Calculated properties

bare TiN(100) surface, reaction Mo(CO)6 → Mo(CO)5* + CO* at a full inhibitor layer of aniline (bound by aniline → C6H6N* + ½ H2; 4.5 per nm²), 1.78 nm² cell, gas at 10 Pa by transition-state theory on r2SCAN+rVV10 (remark: not checked against measurements; from a constrained structure, not a true saddle; the inhibitors move aside, over an unknown barrier; with estimated vibrations) → Arrhenius activation energy at 250 °C, relative to the adsorbed state 4.01 eV, base-10 logarithm of the Arrhenius A factor for reaction from the adsorbed precursor state in s⁻¹ at 250 °C 10.6, log10(k/s⁻¹) from the adsorbed state at 250 °C -28.1, log10 of the fraction of impinging molecules that react at 250 °C -42.5
bare W(110), reaction [C4H9S]* + HfCp(OMe)3 → OMe* + [C4H9S]Hf(C5H5)(OMe)2 (HfCp(OMe)3 = (cyclopentadienyl)trimethoxohafnium) at a full inhibitor layer of butanethiol (bound by BuSH → C4H9S* + ½ H2; 6.1 per nm²), 1.48 nm² cell, gas at 10 Pa by transition-state theory on rev-vdW-DF2//r2SCAN+rVV10 (remark: not checked against measurements; an inhibitor lifts off the surface, over an unknown barrier; from a constrained structure, not a true saddle; with estimated vibrations) → log10(k/s⁻¹) from the adsorbed state at 250 °C -59.7
a-HfO2 with a surface OH coverage of 6.7 per nm², reaction O-H* + HfCl4 → O-HfCl3* + HCl at a full inhibitor layer of pinacolborane (bound by HBpin + H* → BC6H12O2* + H2; 3.3 per nm²), 1.19 nm² cell by rev-vdW-DF2//r2SCAN+rVV10 (remark: not checked against measurements; from a constrained structure, not a true saddle; one patch of a glass that a learned potential made; the true top may be higher) → ΔETS (vs. separated reactants) 1.80 eV, transition-state energy relative to the adsorbed state 2.19 eV, shift of the transition-state energy by the inhibitor, inhibited less uninhibited surface, each at its best site 3.11 eV
methylated amorphous SiO2 (a model of SiOCH), with 2.8 Si-CH3 and 1.4 OH per nm², reaction O-H* + Ru(EtCp)(dmpd) → O-Ru(EtCp)* + Hdmpd (Ru(EtCp)(dmpd) = (2,4-dimethylpentadienyl)(ethylcyclopentadienyl)ruthenium) at a full inhibitor layer of bis(dimethylamino)dimethylsilane (bound by SiMe2(NMe2)2 + H* → SiC4H12N* + C2H7N; 0.7 per nm²), 1.45 nm² cell, gas at 10 Pa by transition-state theory on r2SCAN+rVV10 (remark: not checked against measurements; a spectator ligand has slipped on or left its metal; from a constrained structure, not a true saddle; one patch of a glass that a learned potential made; the slab may have a lower form; the top may be a constrained point on the way into the layer; with estimated vibrations) → log10 of the net rate per site in s⁻¹ at 350 °C, for this reaction in the absence of competing ones -10.6
H-terminated Ru(0001) with one H atom in every fcc hollow, reaction Ru(tmm)(CO)3 → Ru(CO)3* + tmm* (Ru(tmm)(CO)3 = tricarbonyl(trimethylenemethane)ruthenium), 1.01 nm² cell, gas at 10 Pa by transition-state theory on r2SCAN+rVV10 (remark: this method missed its lab check on sticking probabilities; another reaction may be faster; the product can fall back, so it assumes a further step that takes 1 s; the saddle may be that of another motion; with estimated vibrations) → log10 of the net rate per site in s⁻¹ at 150 °C, for this reaction in the absence of competing ones -19.5, log10 of the net rate per site in s⁻¹ at 250 °C, for this reaction in the absence of competing ones -18.4, log10 of the net rate per site in s⁻¹ at 350 °C, for this reaction in the absence of competing ones -17.7, log10 of the net rate per site in s⁻¹ at 450 °C, for this reaction in the absence of competing ones -17.1
bare (111) face of copper, reaction SiH3(NSi2H6) → SiH2(NSi2H6)* + H* at a full inhibitor layer of aniline (bound by aniline → C6H6N* + ½ H2; 5.4 per nm²), less one molecule per cell,, 1.48 nm² cell, gas at 10 Pa by transition-state theory on rev-vdW-DF2//r2SCAN+rVV10 (remark: not checked against measurements; an unconfirmed saddle; assumes that the H is carried off; the top may be a constrained point on the way into the layer; with estimated vibrations) → log10 of the net rate per site in s⁻¹ at 150 °C, for this reaction in the absence of competing ones -6.2, log10 of the net rate per site in s⁻¹ at 250 °C, for this reaction in the absence of competing ones -5.4, log10 of the net rate per site in s⁻¹ at 350 °C, for this reaction in the absence of competing ones -4.8
amorphous MoO3 with 4.1 OH per nm² (a model of molybdenum's native oxide), carrying the product of Mo(cht)(CO)3 → Mo(cht)(CO)2* + CO, H2 adsorbed, 1.46 nm² cell by transition-state theory on optB88-vdW//r2SCAN+rVV10 (remark: not checked against measurements; one patch of a glass that a learned potential made; the precursor's own reaction is doubtful; the reference surface relaxed to a lower form) → Arrhenius activation energy Ea,des for desorption of the intact molecule, T = 250 °C 0.21 eV, log10 of the rate coefficient for molecular desorption in s⁻¹ at 150 °C 10.3, log10 of the rate coefficient for molecular desorption in s⁻¹ at 250 °C 10.8, log10 of the rate coefficient for molecular desorption in s⁻¹ at 350 °C 11.1, log10 of the rate coefficient for molecular desorption in s⁻¹ at 450 °C 11.3
bare (110) face of molybdenum, reaction ZnEt2 → C4H9Zn* + H* (by C-H scission; ZnEt2 = diethylzinc) at a full inhibitor layer of butanethiol (bound by BuSH → C4H9S* + ½ H2; 5.9 per nm²), 1.54 nm² cell, gas at 10 Pa by transition-state theory on r2SCAN+rVV10 (remark: not checked against measurements; from a constrained structure, not a true saddle; the inhibitors move aside, over an unknown barrier; the top may be a constrained point on the way into the layer; with estimated vibrations) → Arrhenius activation energy at 250 °C, relative to the adsorbed state 1.99 eV, base-10 logarithm of the Arrhenius A factor for reaction from the adsorbed precursor state in s⁻¹ at 250 °C 12.7, log10(k/s⁻¹) from the adsorbed state at 250 °C -6.5, log10 of the fraction of impinging molecules that react at 250 °C -20.3